First-principles data

* rock-salt magnesium monoxide, pair made of lithium on the magnesium site and lithium on the magnesium site, charge 0, spin 1, about D2h symmetry, nucleus: Mg with 6 O at 2.04 to 2.12 Å, 2.1 Å from the atom with the most spin, mean of 4 alike: DD-PBE0 on HSE06 geometries (remark: HSE06, which gave the structure, may spread the hole too far; the isotropic part lacks core polarization) ²⁵Mg Fermi contact term a_iso 1.99 MHz, axial component b of the ²⁵Mg hyperfine tensor (A∥ = A_iso + 2b) -0.34 MHz
* BN in F-43m, Mg on B's site next to interstitial H, charge +1, spin 1/2, about Cs symmetry, nucleus: Mg with 4 N at 1.83 to 1.86 Å, part of the defect, 1.86 Å from the atom with the most spin: HSE06 hybrid DFT (remark: probably depends on the cell's size; the isotropic part lacks core polarization) ²⁵Mg Fermi contact term a_iso 9.63 MHz, axial component b of the ²⁵Mg hyperfine tensor (A∥ = A_iso + 2b) -2.97 MHz
* monoclinic HfO2 in P21/c, Mg on Hf's site next to Y on Hf's site, charge 0, spin 1/2, about C1 symmetry, nucleus: Mg with 6 O at 1.98 to 2.30 Å, part of the defect, 2.3 Å from the atom with the most spin: DD-PBE0 on HSE06 geometries (remark: the isotropic part lacks core polarization) ²⁵Mg Fermi contact term a_iso 0.71 MHz, axial component b of the ²⁵Mg hyperfine tensor (A∥ = A_iso + 2b) -0.25 MHz
* bixbyite In2O3 in Ia-3, Ga on In's site next to Mg on In's site, charge 0, spin 1/2, on the In site with 6 O at a mean 2.18 Å and the In site with 6 O at a mean 2.19 Å, about C1 symmetry, nucleus: Mg with 6 O at 2.09 to 2.19 Å, part of the defect, 2.15 Å from the atom with the most spin: r2SCAN on HSE06 geometries (remark: a lower, rearranged state exists; the isotropic part lacks core polarization) ²⁵Mg Fermi contact term a_iso 3.28 MHz, axial component b of the ²⁵Mg hyperfine tensor (A∥ = A_iso + 2b) -0.17 MHz
* beta-gallium sesquioxide, pair made of magnesium on the gallium site and magnesium on the gallium site, charge +1, spin 3/2, on the Ga site with 6 O at a mean 2.00 Å and the Ga site with 6 O at a mean 2.00 Å, about C1 symmetry, nucleus: Mg with 6 O at 1.97 to 2.15 Å, part of the defect, 2.15 Å from the atom with the most spin: HSE06 hybrid DFT (remark: the isotropic part lacks core polarization) ²⁵Mg Fermi contact term a_iso 1.29 MHz, axial component b of the ²⁵Mg hyperfine tensor (A∥ = A_iso + 2b) 0.08 MHz
* 4H-SiC in P63mc, C on Si's site next to Mg on Si's site, 4H polytype, charge +1, spin 3/2, on the hexagonal site of Si and the quasi-cubic site of Si, about Cs symmetry, nucleus: Mg with 4 C at 2.13 to 2.24 Å, part of the defect, 3.02 Å from the atom with the most spin: r2SCAN on HSE06 geometries (remark: the isotropic part lacks core polarization) ²⁵Mg Fermi contact term a_iso 4.96 MHz, axial component b of the ²⁵Mg hyperfine tensor (A∥ = A_iso + 2b) 0.79 MHz
* α-aluminum(III) oxide in R-3c, #167, pair made of yttrium on the aluminum site and magnesium on the aluminum site, charge +2, spin 3/2, about C1 symmetry, nucleus: Mg with 5 O at 1.89 to 2.41 Å, part of the defect, 2.52 Å from the atom with the most spin: PBEsol on HSE06 geometries (remark: the isotropic part lacks core polarization) ²⁵Mg Fermi contact term a_iso 0.89 MHz, axial component b of the ²⁵Mg hyperfine tensor (A∥ = A_iso + 2b) -0.05 MHz
* cubic gallium monophosphide, pair made of a missing phosphorus atom and magnesium on the gallium site, charge +1, spin 1/2, about C3v symmetry, nucleus: Mg with 3 P at 2.46 Å, part of the defect, 3.95 Å from the atom with the most spin: DD-PBE0 on HSE06 geometries (remark: this charge is never the stable one; the isotropic part lacks core polarization) ²⁵Mg Fermi contact term a_iso -4.71 MHz, axial component b of the ²⁵Mg hyperfine tensor (A∥ = A_iso + 2b) -1.38 MHz
* wurtzite GaN in P63mc, Mg on Ga's site next to Zn on Ga's site, charge 0, spin 1, about Cs symmetry, nucleus: Mg with 4 N at 2.02 to 2.09 Å, part of the defect, 2.09 Å from the atom with the most spin: DD-PBE0 on HSE06 geometries (remark: probably depends on the cell's size; the isotropic part lacks core polarization) ²⁵Mg Fermi contact term a_iso 2.77 MHz, axial component b of the ²⁵Mg hyperfine tensor (A∥ = A_iso + 2b) -0.58 MHz
* C in Fd-3m, Mg on C's site next to a vacancy of C, charge -2, spin 1, about D3d symmetry, nucleus: Mg with 6 C at 2.06 to 2.07 Å, part of the defect, 2.06 Å from the atom with the most spin: r2SCAN on HSE06 geometries (remark: the isotropic part lacks core polarization) ²⁵Mg Fermi contact term a_iso 7.19 MHz, axial component b of the ²⁵Mg hyperfine tensor (A∥ = A_iso + 2b) -0.15 MHz